First-principles data

crystal & space group & functional & result \\
\hline
orthorhombic Sr$_{4}$Hf$_{3}$O$_{10}$ (strontium hafnium oxide) & #64 & r2SCAN shifted to the HSE06 gap & lowest photon energy with direct absorption coefficient α$_{dir}$ ≥ 1 μm⁻¹ 5.86 eV; calculated absorption edge offset above E$_{g}$ 0.10 eV; lowest photon energy with direct absorption coefficient α$_{dir}$ ≥ 10 μm⁻¹ 6.21 eV; α$_{direct}$ at λ = 589 nm 0.00 per μm; photovoltaic efficiency limit of a 0.5 μm film from direct optical transitions 0.0 % \\
tetragonal intermetallic LaNiAgSn$_{2}$ & #129 & DFT-r2SCAN & modulus of the nickel nuclear quadrupole coupling e²Qq/h 5.57 MHz; highest nuclear quadrupole resonance frequency of nickel 2.79 MHz; electric field gradient V$_{zz}$ at Ag -3.74 ×10²¹ V/m²; asymmetry parameter of the electric field gradient at Ag 0.00 \\
trigonal GaCaIO$_{6}$ & #163 & DFT-r2SCAN & average Ca Bader charge 1.69 e; average Ga Bader charge 2.02 e; average I Bader charge 3.65 e; average O Bader charge -1.23 e \\
orthorhombic Cd$_{3}$AsCl$_{3}$ & #62 & r2SCAN+rVV10 & C11 52.8 GPa; C12 32.9 GPa; C13 26.5 GPa; C22 50.6 GPa; C23 26.5 GPa; C33 53.4 GPa \\
monoclinic C$_{4}$H$_{4}$CdCl$_{2}$N$_{6}$ & #15 & r2SCAN+rVV10 & average Cd Bader charge 1.25 e; average C Bader charge 1.07 e; average N Bader charge -0.84 e; average H Bader charge 0.21 e; average Cl Bader charge -0.68 e \\
La4Co3C5 & C2/m & DFT-r2SCAN & average La Bader charge 1.50 e; average Co Bader charge -0.15 e; average C Bader charge -1.11 e \\
orthorhombic V$_{12}$IrGe$_{3}$ (vanadium iridium germanide) & #47 & DFT-r2SCAN & volume 13.3 Å3/atom \\
Sc4SbN3 & P63/mmc & DFT-r2SCAN & density of states at the Fermi energy 0.34 per eV per atom \\
monoclinic Ca$_{5}$Si$_{2}$N$_{6}$ & #12 & r2SCAN shifted to the HSE06 gap & lowest photon energy with direct absorption coefficient α$_{dir}$ ≥ 1 μm⁻¹ 3.76 eV; calculated absorption edge offset above E$_{g}$ 0.04 eV; lowest photon energy with direct absorption coefficient α$_{dir}$ ≥ 10 μm⁻¹ 4.54 eV; α$_{direct}$ at λ = 589 nm 0.00 per μm; photovoltaic efficiency limit of a 0.5 μm film from direct optical transitions 0.4 % \\
tetragonal intermetallic SrPtZn$_{6}$ & #123 & DFT-r2SCAN & CIELAB lightness 89; CIE a* 0.00; b* (CIELAB color) 10; C* (CIELAB color) 10 \\
cubic intermetallic CaRhPdSn & #216 & DFT-r2SCAN & density of states at the Fermi energy including spin-orbit interaction 0.67 per eV per atom \\
Cs2NaPuBr6 & Fm-3m & r2SCAN+rVV10 shifted to the HSE06 gap & lowest photon energy with direct absorption coefficient α$_{dir}$ ≥ 10 μm⁻¹ 6.05 eV; α$_{direct}$ at λ = 589 nm 0.00 per μm; photovoltaic efficiency limit of a 0.5 μm film from direct optical transitions 0.0 % \\
YMn2Pd8 & C2/m & DFT-r2SCAN & calculated E$_{g}$ 0.00 eV \\
triclinic Cr$_{2}$RuSe$_{4}$ (chromium ruthenium selenide) & #2 & DFT-r2SCAN & m$_{e}$* 4.20 m₀ \\
orthorhombic AlAsO$_{4}$ (aluminum arsenate) & #65 & DFT-r2SCAN & As–O nearest-neighbor distance 1.80 Å; Al–O nearest-neighbor distance 1.85 Å \\
tetragonal AgCd$_{2}$GaO$_{4}$ (silver cadmium gallium oxide) & #121 & DFT-HSE06 & calculated lowest direct bandgap 1.26 eV; calculated fundamental gap including spin–orbit effects 1.06 eV; calculated smallest same-k valence-to-conduction gap with SOC 1.23 eV \\
orthorhombic SnMnOCl$_{2}$ & #63 & r2SCAN+U+rVV10 & DOS effective mass m*$_{DOS}$ (holes) 5.3 m₀; effective density of states for holes at T = 300 K 3.1e+20 per cm³; valence-band separation E$_{v1}$ − E$_{v2}$ within the VBM spin channel 0.00 eV \\
α′-calcium borohydride & - & DFT-r2SCAN & average Ca Bader charge 1.63 e; average B Bader charge 1.79 e; average H Bader charge -0.65 e \\
orthorhombic Al$_{2}$Ga$_{3}$P$_{3}$S$_{3}$ & #25 & DFT-r2SCAN & ΔH$_{f}$ -0.81 eV/atom \\
Hf2Zn2Al & P4/mbm & DFT-r2SCAN & average Bader volume of Hf 16.2 Å³; average Bader volume of Zn 20.4 Å³; average Bader volume of Al 14.4 Å³ \\
orthorhombic Y$_{2}$CrN$_{3}$ (yttrium chromium nitride) & #71 & DFT-r2SCAN & density of states at the Fermi energy 0.17 per eV per atom \\
orthorhombic Sc$_{3}$CuN (scandium copper nitride) & #63 & DFT-r2SCAN & average Bader volume of Sc 12.5 Å³; average Bader volume of Cu 29.1 Å³; average Bader volume of N 15.0 Å³ \\
tetragonal TaCeN$_{2}$S & #99 & DFT-HSE06 & calculated lowest direct bandgap 1.09 eV \\
monoclinic InTeF & #11 & DFT-HSE06 & calculated lowest direct bandgap 1.72 eV; calculated fundamental gap including spin–orbit effects 1.58 eV; calculated smallest same-k valence-to-conduction gap with SOC 1.65 eV \\